compound & symmetry & system & theory & remark & result \\
\hline
NaInCl4 & R-3m & at 3 GPa & DFT-PBEsol & - & electron effective mass 0.44 electron masses \\
ZrHfC$_2$ & R$\bar{3}$m, rhombohedral & -2% biaxial strain in the (0001) plane & DFT-PBE & without LO-TO splitting & highest zone-center phonon 697 cm⁻¹ \\